When Al2Cu4NbTi (space group P4/mmm) ((001) in-plane biaxial strain of +1%) is calculated with PBEsol (remark: doubtful), the magnetic moment is 0.08 μB per atom.